| Crystal | Symmetry | Case | Method | Remark | Result |
|---|---|---|---|---|---|
| diamond-cubic Ge | - | Sn(Ge)–N(Ge), net magnetization 1 μB (q = 0), 0 μB (q = -1) | r2SCAN meta-GGA | one vibration describes it poorly; from an extrapolated curve; such barriers missed their lab check, and real ones can be far lower | classical activation energy for hole capture at charge -1, from the CC diagram 0.03 eV |
| C | Fd-3m | C(i), overall spin moment 1 μB when the defect charge is -1, 0 μB when it is -2, metastable arrangement when it is -1 | HSE06 hybrid DFT | such barriers missed their lab check, and real ones can be far lower | classical electron trapping barrier from configuration-coordinate potential energy curves, defect charge -1 before capture 0.29 eV; Marcus barrier for electron capture in charge state -1 0.28 eV |